Calculated properties

trigonal KMnSbI$_6$ [P312, trigonal], neutral I vacancy defect, 27-atom cell
functional: r2SCAN meta-GGA
computed highest occupied to lowest unoccupied eigenvalue gap: 0.974 eV

Mg2InSbN4 [Pmn21], Na substituting for Mg, 1 in 16
functional: HISS
computed highest occupied to lowest unoccupied eigenvalue gap: 2.163 eV
total magnetization of the cell: 1 μ_B
largest local spin magnetic moment μ$_{spin}$: 0.732 μ_B

tetragonal La$_2$BiSbTe$_2$ [P$\bar{4}$m2, tetragonal], Mn replacing Bi, 1 in 4
functional: r2SCAN+rVV10
remark: doubtful: the moment doesn't fit the electron count, so bands are partly filled on this k-mesh
computed highest occupied to lowest unoccupied eigenvalue gap: 0.000 eV

Pb2SnS2Se [Pm], As substituting for S (site 4 of 4), 1 in 8
functional: r2SCAN+SOC
computed highest occupied to lowest unoccupied eigenvalue gap: 0.000 eV

In3Ga5Sb8 [P-4m2], Cd substituting for In (site 2 of 2), 1 in 6
functional: TM
computed highest occupied to lowest unoccupied eigenvalue gap: 0.000 eV

Ga7P3Sb4 [Cm], neutral P vacancy (site 3 of 3), 42-atom cell
functional: AM05
computed highest occupied to lowest unoccupied eigenvalue gap: 0.000 eV

Ac3O4I [P4/mmm], neutral I vacancy, 32-atom cell
functional: r2SCAN meta-GGA
computed highest occupied to lowest unoccupied eigenvalue gap: 0.000 eV

triclinic Ba2LaRuO6 (barium lanthanum ruthenium oxide) [P-1, No. 2], Ge dopant on an O site (site 2 of 3), sublattice concentration 1/18
functional: HSE06 hybrid DFT
remark: not the ground state
computed highest occupied to lowest unoccupied eigenvalue gap: 1.238 eV
total magnetization of the cell: 7 μ_B
largest local spin magnetic moment μ$_{spin}$: 1.837 μ_B

rhombohedral ordered InAs$_{0.875}$Sb$_{0.125}$ [R3, rhombohedral], P replacing As (site 3 of 3), 1 in 14
functional: HSE06 hybrid DFT
remark: doubtful: the k-points may have missed a band edge, or a crossing of bands
computed highest occupied to lowest unoccupied eigenvalue gap: 0.039 eV

KAsS3 [P21], neutral S-on-As antisite, 30-atom cell
functional: HSE06 hybrid DFT
computed highest occupied to lowest unoccupied eigenvalue gap: 1.233 eV
total magnetization of the cell: 1 μ_B
largest local spin magnetic moment μ$_{spin}$: 0.265 μ_B

BeCu2SnTe4 [I-4], Ag substituting for Cu (site 1 of 2), 1 in 8
functional: HSE06 hybrid DFT
computed highest occupied to lowest unoccupied eigenvalue gap: 0.901 eV

Ba2Lu2O5 [P4/mmm], Zr substituting for Lu, 1 in 8
functional: ωB97X
computed highest occupied to lowest unoccupied eigenvalue gap: 4.777 eV
total magnetization of the cell: 1 μ_B
largest local spin magnetic moment μ$_{spin}$: 0.084 μ_B